First-principles data

compound; symmetry; system; functional; remark; result
organosilicate glass (SiCOH) with CH3/Si = 1 (Si22C22O33H66 model); -; one Ne atom; PBE0-D3(BJ) on r2SCAN+rVV10 geometries; "not checked against measurements; the glass is a bond-switching model"; binding energy at the deepest site in the host (free gas as zero, negative if bound, median across 5 cells) -0.06 eV
an adlayer of acac on Si-terminated CoSi2(111); -; 1.12 nm² cell, acac: acetylacetonate; r2SCAN+rVV10//rev-vdW-DF2; "not checked against measurements; the surface itself rearranges; the thin slab's top layer has slid"; "ΔEf per adsorbate at θ = 4.5 nm⁻² (ref. CH4(g), H2O(g), H2(g)) 5.25 eV; ΔEf per adsorbate at θ = 5.4 nm⁻² (ref. CH4(g), H2O(g), H2(g)) 5.63 eV"
hexagonal WC; P-6m2; randomly distributed substitutional Cl on C sites, C-site fraction 24%, overall site fraction 11.8/100; r2SCAN on PBEsol geometries; -; "estimated relative weight of W states in the Fermi-level PDOS 93 %; estimated relative weight of C states in the Fermi-level PDOS 4 %; estimated relative weight of Cl states in the Fermi-level PDOS 3 %"
OH-terminated amorphous Ta2O5 (4.7 OH nm⁻²); -; "reaction Ru(tmm)(CO)3 → Ru(tmm)(CO)2* + CO (Ru(tmm)(CO)3 = tricarbonyl(trimethylenemethane)ruthenium) at a full inhibitor layer of acetic acid (bound by AcOH + OH* → C2H3O2* + H2O; 3.9 per nm²), at a gas pressure of 10 Pa, in a 1.27 nm² simulation cell"; transition-state theory on rev-vdW-DF2//r2SCAN+rVV10; "not checked against measurements; an unconfirmed saddle; one patch of a glass that a learned potential made; the reference layer relaxed to a lower form; the separated products may be too high; the slab has a lower form; with estimated vibrations"; "common logarithm of the net per-site reaction rate in s⁻¹ at 150 °C, competition from other reactions ignored -15.0; common logarithm of the net per-site reaction rate in s⁻¹ at 250 °C, competition from other reactions ignored -12.3; common logarithm of the net per-site reaction rate in s⁻¹ at 350 °C, competition from other reactions ignored -10.3"
monoclinic InGaZnO4; P2/m; N_{O}–Va_{O} complex, Ga and Zn ordered in rows, charge -1, C1 symmetry, atom: the defect's N, with 2 Ga and 2 Zn as neighbours; r²SCAN; -; "largest principal self-force constant with all other atoms frozen 26.3 eV/Å²; intermediate principal value of the onsite force-constant tensor Φii (all other atoms clamped) 19.4 eV/Å²; smallest eigenvalue of the on-site force-constant matrix with all other atoms held fixed 12.1 eV/Å²"
gas-phase electron-impact dissociative ionization e + CrF5 → CrF4⁺ + F + 2e; -; -; PBE0-D3(BJ)//ωB97X-D3(BJ); not checked against measurements; thermodynamic threshold energy at 0 K 13.17 eV
the reaction CH2C* → CH2* + C* on Mo(321); -; -; rev-vdW-DF2; -; "d(C–C) at the saddle point for the bond being cleaved 2.18 Å; rigid-slab imaginary frequency at the first-order saddle point, given as a positive number 384 cm⁻¹; Bader charge on the adsorbate in the transition state (net) -1.53 e; ΔE_ZPE‡ for the forward reaction -0.09 eV"
the reaction cyclo[CH(O)CH2CHCHCHCHCH2CH]* → cyclo[C(O)CH2CHCHCHCHCH2CH]* + H* on Cu(111); -; -; optB88-vdW//rev-vdW-DF2; the same calculation in rev-vdW-DF2 missed its lab check; activation barrier relative to the adsorbed reactant 0.83 eV